{"compound": "cubic elemental silicon", "space_group": "Fd-3m", "system": "cleavage through a sheet of Sb on Si sites in the (100) plane, 1.69 Sb per nm² or 1 per 4 primitive cells of the plane, neutral cell, cut between atomic planes 1.36 Å apart, with Sb in the crystal before cleaving", "method": "r2SCAN meta-GGA", "partial charge on antimony from Bader analysis [e]": -0.44, "minimum Sb-Si distance [Å]": 2.559, "expansion perpendicular to the sheet [Å]": 0.09}
{"compound": "cubic Mo3Al", "space_group": "Pm-3n", "system": "Sb substituting for Mo (Sb(Mo))", "method": "r2SCAN meta-GGA", "partial charge on antimony from Bader analysis [e]": -0.77, "atomic magnetic moment of antimony [μB]": 0, "V_rel [Å³]": 6.9, "minimum Sb-Mo distance [Å]": 2.58, "minimum Sb-Al distance [Å]": 2.83}
{"compound": "amorphous Zr41Si11N48 with one added Sb atom", "system": "relaxed from the largest voids, mean over sites", "method": "r2SCAN meta-GGA", "remark": "a learned potential made the glass", "Bader charge of Sb at the transition state of the easiest hop [e]": -0.72, "atomic volume of Sb from Bader analysis, saddle point of the easiest hop [Å³]": 29.2, "magnetic moment of Sb at the easiest hop's saddle [μB]": 0, "NN distance of Sb (saddle point, lowest-barrier hop) [Å]": 2.52}
{"compound": "amorphous MoN with one added Sb atom", "system": "relaxed from the largest voids, mean over sites", "method": "r2SCAN meta-GGA", "remark": "a learned potential made the glass", "QTAIM charge of Sb at the equilibrium position [e]": 0.05, "atomic volume of Sb at its relaxed site from Bader analysis [Å³]": 21.7, "magnetic moment of Sb at rest [μB]": 0, "nearest-neighbor distance of Sb in the relaxed structure [Å]": 2.44}